DFT results

α-cristobalite SiO2(101) with 4.9 single silanols per nm², band of the skeletal bend at CH bonded to two C and Ir (mixed with the skeletal bend at Ir bonded to four C and O; the 3rd highest in wavenumber of 4 such; one mode per cell) at the reacting site after the step O-H* + Ir(MeCp)(chd) → O-Ir(chd)* + MeCpH (chd = 1,3-cyclohexadiene), 1.6 nm² cell
functional: PBEsol
remark: not checked against measurements; the product may have lower forms; rough, from few k-points
in-plane IR intensity per cell (x + y): 1.0 km/mol